Computed values

With r2SCAN+rVV10, we obtain for SnAuSb2 (Cmmm) a number of 5s electrons per antimony atom in filled states of 1.7, an occupied Sb 5s band center relative to the Fermi level of -9.36 eV, a number of 5p electrons per antimony atom in filled states of 3.3 and an occupied Sb 5p band center relative to the Fermi level of -3.44 eV. Calculations on AlZnBa2 (R3m) with r2SCAN+rVV10 yield an Al NQCC (absolute value) of 0.778 MHz and a highest Al NQR frequency of 0.233 MHz. Calculations on UNd3O6Cl3 (P63/m) with r2SCAN shifted to the HSE06 gap yield a n(0) of 2.11, an optical permittivity ε_opt of 4.44, a refractive index at a wavelength of 589 nm of 2.17, a Δn (long-wavelength limit) of 0.039, a birefringence Δn at 589 nm of 0.045 and a reciprocal dispersive power of 24. With r²SCAN, we obtain for Ni8V2B (Immm) a mean V spin moment together with the spin it induces in its surroundings of 0.18 μ_B. Calculations on RbBrCl3 (P1) with r2SCAN+rVV10 yield a m_e* along [1−10] of 0.26 m_0. Calculations on PdHf2Ge2 (C2/m) with r²SCAN yield a ⟨V_Bader⟩(Hf) of 15.3 Å3, a ⟨V_Bader⟩(Pd) of 18.7 Å3 and a ⟨V_Bader⟩(Ge) of 19.1 Å3. Calculations on Ba3Nb4O12 (Im-3m) with r²SCAN yield an electric field gradient V_zz at Ba of 0.69 ×10²¹ V/m², a η of the EFG at Ba of 0.00, a Ba NQCC (absolute value) of 3.93 MHz, a highest Ba NQR frequency of 1.96 MHz, an electric field gradient V_zz at Nb of 2.72 ×10²¹ V/m² and a η of the EFG at Nb of 0.00. Calculations on Zn16PdZr2 (R3m) with r²SCAN yield an ε″ (interband, 3 eV) of 24 and an ε″ (interband, 5 eV) of 7.9.